DFT results

NbS8SnTi2 (#10) | rVV10 | formation energy from the elements -1.10 eV per atom